## Rh(hfac)(CO)2 adsorbed on Rh(211) precovered with 11.2 B per nm², 1.78 nm² cell, hfac: hexafluoroacetylacetonate
rev-vdW-DF2 results
longest C-C bond length within the adsorbate: 1.54 Å
longest C-F bond length within the adsorbate: 1.37 Å